Computed values

[LAK ΔSCF on r²SCAN geometries] low-density amorphous InGaZnO₄ (4.75 g/cm³), In atom (neighbours O at 2.05, 2.10, 2.26 and 2.40 Å; H at 1.76 Å; nearest metal Zn at 3.13 Å; 1.76 Å from the defect) at interstitial H (charge -1; as H on metal; nearest metals In at 1.8 Å, Ga at 2.7 Å, Zn at 2.8 Å, Ga at 3.1 Å and In at 3.3 Å) (remark: not checked against measurements; a learned potential made the glass; usually not the lowest form at this charge; without the cell's charged background, about 0.2 eV higher per unit of positive charge): indium 3d core-level binding energy minus its mean value in the film without defects = 0.17 eV
[r²SCAN ΔSCF] c-indium(III) oxide, N on the O site next to a missing O atom, charge +1, atom: In with 4 O at 2.08 to 2.24 Å and 1 N at 2.10 Å, 2.1 Å from the defect (remark: such values missed their lab check, which had only other elements): In 3d core-level shift relative to the same site in the perfect crystal = 0.33 eV, In 3d BE shift referenced to the mean over In sites in the pristine host = 0.34 eV, initial-state term of ΔEB(In 3d) (defective minus perfect crystal, same site) = 0.52 eV, final-state relaxation contribution to the In 3d BE shift from the perfect-lattice value at the same site = -0.19 eV
[HSE06 ΔSCF on r²SCAN geometries] amorphous InGaZnO_x (In/Ga/Zn molar ratio 2/1/1), In atom (neighbours O at 2.02, 2.08, 2.12, 2.13 and 2.15 Å; nearest metal In at 3.12 Å), quenched sample no. 7, free of defects (remark: not checked against measurements; a learned potential made the glass): indium 3d core-level binding energy minus its mean value in the film without defects = -0.11 eV
[r²SCAN ΔSCF] amorphous InGaZnO_x (In/Ga/Zn molar ratio 1/3/2), In atom (neighbours O at 2.09, 2.10, 2.11, 2.17 and 2.18 Å; nearest metal Zn at 2.89 Å), quenched sample no. 4, free of defects (remark: not checked against measurements; a learned potential made the glass): indium 3d core-level binding energy minus its mean value in the film without defects = -0.20 eV
[HSE06 ΔSCF on r²SCAN geometries] amorphous InGaZnO_x (In/Ga/Zn molar ratio 3/1/1), In atom (with a share of the trapped electrons; neighbours O at 2.15, 2.21, 2.27 and 2.28 Å; nearest metal In at 2.80 Å; 1.74 Å from the defect) at an O vacancy (charge 0; the missing O was bonded to 3 In; nearest metals In at 1.7 Å, In at 2.0 Å, In at 2.6 Å, Zn at 3.3 Å and In at 3.6 Å) (remark: not checked against measurements; a learned potential made the glass): indium 3d core-level binding energy minus its mean value in the film without defects = -0.27 eV
[LAK ΔSCF on r²SCAN geometries] In-Zn-O in the amorphous phase (In:Zn at. ratio 5:1), In atom (with a share of the trapped electrons; neighbours O at 2.10, 2.13, 2.17 and 2.28 Å; nearest metal In at 2.83 Å; 4.34 Å from the defect) at interstitial H (charge -1; as a hydroxyl; nearest metals In at 2.4 Å, In at 2.7 Å, In at 2.7 Å, In at 2.7 Å and In at 2.8 Å) (remark: not checked against measurements; a learned potential made the glass; it may ionize in a larger cell; metals trap two of the electrons, and in HSE06 such forms are almost never as stable as charge +1; without the cell's charged background, about 0.2 eV higher per unit of positive charge): indium 3d core-level binding energy minus its mean value in the film without defects = -0.77 eV
[HSE06 ΔSCF] SiO₂ on InGaZnO₄ (both amorphous), In atom (bonded to 4 O at 1.96 to 2.17 Å; 6.0 Å from the defect's centre; 0.3 Å into the amorphous SiO2 from the interface) at an O vacancy with added N (charge +3; spin moment 2 μB; 0.2 Å into the amorphous InGaZnO4 from the interface) in a stack (remark: atoms' shifts narrowly missed their lab check; one small model of the interface; the mean of any spin-split line; includes a wider rearrangement of the stack; atoms move off their sites): XPS binding-energy shift of In 3d from the same atom's defect-free value = 1.52 eV
[r²SCAN ΔSCF on HSE06 geometries] amorphous HfO2 on amorphous InGa3Zn2O8, In atom (bonded to 5 O at 2.04 to 2.19 Å; 3.1 Å from the defect's centre; 3.4 Å into the amorphous InGa3Zn2O8 from the interface) at C on O's site with added H (charge +4; spin moment 1 μB; 1.0 Å into the amorphous InGa3Zn2O8 from the interface) in a stack (remark: atoms' shifts narrowly missed their lab check; one small model of the interface; the mean of any spin-split line; includes a wider rearrangement of the stack; atoms move off their sites; a lower structure may be missing): ΔEB(In 3d) referenced to the average line position inside the a-InGa₃Zn₂O₈ layer without the defect = 0.56 eV